First-principles data

* Ga2SrSeS3 (Fddd): r²SCAN hole effective mass in the heaviest direction 2.97 mₑ, separation ΔE between the top valence band and the next lower band at the hole band edge 0.03 eV, minimum splitting between the top two valence bands near the VBM 0.00 eV, splitting between the spin-up and spin-down valence band maxima 0.00 eV
* Al2GeSe4(0001) slab (P-3m1): r2SCAN+D4 surface energy σ 0.10 J/m^2
* HfRbAsS (P21/c): r²SCAN bulk modulus B 51 GPa
* Na3OF (Pnma): r²SCAN volume 14.5 Å³/atom
* Fe5MgO9 (P-1): r2SCAN+U calculated min. direct gap 0.15 eV
* rhodium dioxide(001) slab (Pnma): r2SCAN+rVV10 surface energy σ 1.21 J/m^2
* GaCoFeGe (F-43m): r²SCAN formation energy per atom 0.05 eV per atom
* Sn3Pt2PdS3 (Pca21): r2SCAN+rVV10 density 9.08 g/cm^3, formation energy with respect to competing phases 2 meV per atom, cohesive energy per atom 4.68 eV per atom
* PdSn2 (Fm-3m), (110) surface: r²SCAN vacuum work function 4.47 eV
* GaIrTaLi (F-43m): r2SCAN+rVV10 shear modulus G 96 GPa, modulus of elasticity 248 GPa
* BaIrSi (P213): r²SCAN volume 24.4 Å³/atom
* SnSrNaSe (F-43m): r²SCAN density 4.06 g/cm^3, formation energy with respect to competing phases 181 meV per atom, cohesive energy per atom 3.31 eV per atom